Simulation summary

non-crystalline HfO2 confined between the (001) faces of two TiN electrodes, F on O's site (2.0 Å into the amorphous HfO2 from the electrode's outer plane; nearest its centre are F at 0.0 Å, Hf at 2.1 Å and Hf at 2.1 Å) in a stack by PBEsol on r2SCAN geometries (remark: atoms' shifts narrowly missed their lab check; one small model of the interface; the stack has a lower, rebuilt form) => initial-state shift in the 4f binding energy of one hafnium atom caused by the defect centered 3.4 Å away 0.12 eV, initial-state shift in the 2p binding energy of one titanium atom caused by the defect centered 3.5 Å away -0.04 eV